According to DFT-r2SCAN, a neutral La monovacancy (6-fold site) in tetragonal La$_5$GaAl$_2$ (I4/mcm, tetragonal) (32-atom simulation cell) has an average DOS within approximately ±0.4 eV of the Fermi level of 0.931 states/eV per atom.

According to DFT-r2SCAN, orthorhombic CsRb$_3$Ir$_2$Cl$_2$Br$_{10}$ (Pmm2, orthorhombic) has a ρ$_{calc}$ of 4.762 g cm⁻³, a ⟨d$_{NN}$⟩ of 2.722 Å, an a of 7.423 Å, a length of lattice vector b of 7.448 Å, a lattice constant c of 10.37 Å and an average distance d$_{avg}$ from Cs to the 12 nearest atoms of 3.737 Å.

According to DFT-r2SCAN, monoclinic Pd$_5$Se (C2/m, monoclinic) has an E$_{form}$ of -0.10 eV/atom.

According to DFT-HSE06, a Pb atom occupying a Nb lattice site in monoclinic HfNb$_2$Mo$_8$ (C2/m, monoclinic) (doped with 16.7% lead) has an average DOS within approximately ±0.4 eV of the Fermi level of 0.477 states/eV per atom.

At the DFT-PBEsol level, a N atom occupying an O lattice site in tetragonal RuO$_2$ (P4$_2$/mnm, tetragonal) (substituted fraction x = 1/16) shows an average DOS within approximately ±0.4 eV of the Fermi level of 0.667 states/eV per atom.

According to DFT-r2SCAN, Ca2PtAu (P4/mmm) has an a of 3.541 Å and a lattice constant c of 7.059 Å.

According to DFT-PBEsol, NbIr3 (P63/mmc) has an average DOS within approximately ±0.4 eV of the Fermi level of 0.413 states/eV per atom, a polycrystalline shear modulus in the Voigt-Reuss-Hill approximation of 206.6 GPa, a Young's modulus E in the Hill approximation of 516.9 GPa, an elastic modulus C$_{11}$ of 636.4 GPa, an elastic modulus C$_{12}$ of 205.8 GPa and an elastic modulus C$_{13}$ of 183.2 GPa.

At the DFT-r2SCAN level, triclinic MnTiVSe$_4$ (P1, triclinic) shows a largest single-site spin moment (m$_{max}$) of 4.344 Bohr magnetons.

At the DFT-PBEsol level, the (100) surface of SrHN (I4mm) (9.4 Å film) shows an ionization potential (IP) of 1.96 eV.

At the PET-OMAD-S (machine-learned potential) level, orthorhombic Zr$_4$RuRh$_3$ (Amm2, orthorhombic) shows a polycrystalline shear modulus in the Voigt-Reuss-Hill approximation of 54.11 GPa, a Young's modulus E in the Hill approximation of 146.6 GPa, a highest Γ-point phonon frequency of the simulation cell of 226.9 cm-1, a Voigt-Reuss-Hill Poisson ratio ν$_{VRH}$ of 0.355, a speed of sound (longitudinal, polycrystalline) of 5.107 km s⁻¹ and a transverse acoustic velocity v$_T$ in polycrystalline form of 2.423 km s⁻¹.

At the DFT-HSE06 level, C substituting for N in Hf5BN4 (I4/m) (1 in 12) (remark: doubtful: it includes the strain energy of another functional's geometry) shows an energy of substitution of 1.20 eV.

According to DFT-r2SCAN, rhombohedral CaTlInPbBr$_6$ (R3, rhombohedral) has a bulk elastic modulus of 20 GPa.

According to DFT-r2SCAN, a Ge atom occupying a P lattice site (site 1 of 2) in monoclinic In$_6$P$_2$As$_3$Sb (C2, monoclinic) (substituted fraction x = 1/6) has an a of 6.110 Å, a length of lattice vector b of 18.45 Å, a lattice constant c of 6.115 Å, an avg. dopant–NN distance (4 neighbors) of 2.616 Å and a relative change in mean atomic volume of 0.619 %.

According to DFT-HSE06, a Sn atom occupying a Sb lattice site in double perovskite Ba$_2$YSbO$_6$ (Fm$\bar{3}$m, cubic) (substituted fraction x = 1/4) (remark: doubtful) has a cell spin magnetic moment of 1 Bohr magnetons.

At the evGW0@r2SCAN level, trigonal Ti$_2$SnO$_6$ (P$\bar{3}$1m, trigonal) shows a calculated max. energy gap near E$_F$ of 3.810 eV and a calculated gap between the highest occupied and lowest unoccupied levels of 3.810 eV.

According to DFT-r2SCAN, Cu substituting for Fe (next to 6 Ga and 3 U) in U3Fe2PtGa3 (P3) (1 in 6) (remark: doubtful: it includes the strain energy of another functional's geometry) has an energy of substitution of -0.28 eV.

At the DFT-HSE06 level, the (1 0 0) tetragonal Mg$_4$LaIr$_2$ surface (P4$_2$/mnm, tetragonal) (4.2 Å thin film) shows a WF of 3.49 eV.

At the DFT-HSE06 level, a Sn atom occupying a Mn lattice site in cubic MnAl (Pm$\bar{3}$m, cubic) (substituted fraction x = 1/16) shows an average DOS within approximately ±0.4 eV of the Fermi level of 0.340 states/eV per atom, a DOS spin polarization near E$_F$ of -47.09 % and a largest single-site spin moment (m$_{max}$) of 4.093 Bohr magnetons.

At the DFT-PBEsol level, a Pd atom occupying an In lattice site (next to 1 Cl and 5 I) in orthorhombic ordered InCl$_{0.25}$I$_{0.75}$ (Cmmm, orthorhombic) (substituted fraction x = 1/16) (remark: doubtful: the moment doesn't fit the electron count, so bands are partly filled on this k-mesh) shows a calculated max. energy gap near E$_F$ of 0.284 eV and a calculated gap between the highest occupied and lowest unoccupied levels of 0.000 eV.

According to EAM (force field), tetragonal Fe$_7$Co$_5$Ni$_2$ (P4/mmm, tetragonal) has an elastic modulus C$_{44}$ of 121.2 GPa and a Voigt-Reuss-Hill Poisson ratio ν$_{VRH}$ of 0.340.

According to PET-OMat-S (machine-learned potential), Cs substituting for Ba in BaIrGe (P213) (1 in 8) has an energy of substitution of 1.99 eV.

At the DFT (LDA) level, a neutral Se monovacancy in trigonal Hg$_2$ZnSeTe$_2$ (P3m1, trigonal) (supercell size: 24 atoms, reference: pure elements) shows a ΔE$_f$ of 1.86 eV.

According to DFT-r2SCAN, a neutral Ir-on-Y antisite in YIrSi (Pnma) (24-atom cell, from the pure elements) has a ΔE$_f$ of 2.28 eV.

According to rev-vdW-DF2, an I atom occupying a S lattice site (next to 4 Cu) in trigonal NaCu$_4$S$_4$ (P$\bar{3}$m1, trigonal) (doped with 25% iodine) has an average DOS within approximately ±0.4 eV of the Fermi level of 0.358 states/eV per atom.

At the DFT-PBEsol level, a Mo atom occupying a Ta lattice site in cubic ScTaCr$_4$ (F$\bar{4}$3m, cubic) (doped with 25% molybdenum) shows an average DOS within approximately ±0.4 eV of the Fermi level of 0.639 states/eV per atom.

At the DFT-r2SCAN level, a Si atom occupying a N lattice site (site 2 of 6) in monoclinic ordered In$_{0.5}$Al$_{0.5}$N (Cm, monoclinic) (substituted fraction x = 1/16) shows a calculated gap between the highest occupied and lowest unoccupied levels of 0.000 eV.

According to DFT-HSE06, a Ru atom occupying a W lattice site in tetragonal BaWO$_4$ (doped with 10% ruthenium) has an a of 5.648 Å, a lattice constant c of 12.75 Å, an avg. dopant–NN distance (4 neighbors) of 1.758 Å and a relative change in mean atomic volume of -0.091 %.

According to SCAN+rVV10, the (1 0 0) tetragonal CdHg$_4$Se$_4$Te surface (I$\bar{4}$m2, tetragonal) (6.6 Å thin film) has a calculated band gap E$_g$ of 0.53 eV.

According to DFT-PBEsol, orthorhombic In$_2$BiSbO$_8$ (Immm, orthorhombic) has a highest Γ-point phonon frequency of the simulation cell of 705.4 cm-1 and a formation energy referenced to the Cmmm phases of InBiO$_4$ and InSbO$_4$ of 2.192 meV atom⁻¹.

At the optPBE-vdW level, the (010) surface of Ga2AlBAs4 (Cm) (5.7 Å film) shows an E$_{vac}$ − E$_{CBM}$ of 5.18 eV.

At the DFT-PBEsol level, a Ga atom occupying a Si lattice site (5-fold site) in tetragonal TbIrSi$_3$ (I4mm, tetragonal) (substituted fraction x = 1/15) shows an average DOS within approximately ±0.4 eV of the Fermi level of 1.428 states/eV per atom, a DOS spin polarization near E$_F$ of -81.42 %, a cell spin magnetic moment of 28.94 Bohr magnetons and a largest single-site spin moment (m$_{max}$) of 5.820 Bohr magnetons.

At the DFT-HSE06 level, the (1 0 0) tetragonal TaB$_2$ surface (I4$_1$/amd, tetragonal) (6.4 Å thin film) (remark: doubtful: it includes the strain energy of another functional's geometry) shows a specific surface energy of 2.61 J m-2.